Calculated properties

optB86b-vdW run on Pt₅Ni, slab model of the (010) surface, ~12 Å thick, outermost Pt replaced by Ir finished: density of states within about 0.2 eV of the Fermi level = 1.570 states/eV per atom
hybrid DFT (HSE06) run on monoclinic Mg₃Cd₂HgTe₆ (Cm) finished: volume = 34.5 Å³ per atom
SG4 run on monoclinic cadmium metastannate (P2₁/m) (remark: doubtful) finished: hole mass (harmonic mean over directions) = 0.783 m_e
DFT (PBEsol) run on WRhPt (Imm2) finished: bulk modulus = 320 GPa
DFT (PBEsol) run on La2Y2Ge2O (I4/mmm), (100) surface, 9.1 Å film finished: surface energy = 1.11 J/m²
DFT (r2SCAN) run on YScCu (I4mm), neutral Y-on-Cu antisite, 27-atom cell finished: largest shift of a host atom = 0.485 Å
DFT (r2SCAN) run on tetragonal BaAl₂Te₄ (P4/nbm), (100) facet, 16.9 Å thick layer finished: ionization energy = 5.76 eV
r²SCAN+SOC run on Hf2TiGe2 (P4/mbm), neutral N interstitial, 30-atom cell finished: density of states within about 0.4 eV of the Fermi level = 0.563 states/eV per atom
hybrid DFT (HSE06) run on tetragonal Ti₃GaN (P4/mbm), (100) facet, 11.3 Å thick layer finished: density of states within about 0.2 eV of the Fermi level = 0.424 states/eV per atom
SevenNet-l3i5 (machine-learned potential) run on trigonal AuIn₂SnBi (P3m1) finished: formation energy = -0.07 eV per atom
HISS run on tetragonal ScRuIn (I4mm) finished: computed band gap = 0.95 eV
DFT (r2SCAN) run on tetragonal VNi₂Ga (I4/mmm) (remark: doubtful: it relaxed to a cell whose proportions differ from the given one's by over 8%) finished: density of states within about 0.4 eV of the Fermi level = 0.872 states/eV per atom